Simulation summary

## Pd$_6$BBi$_2$ (space group No. 225)
r2SCAN results
average volume per atom: 17 Å3/atom

## TiMnRhGe (space group F-43m), (110) surface, 10.5 Å film
BEEF-vdW results
net spin moment: 0.2 μB/atom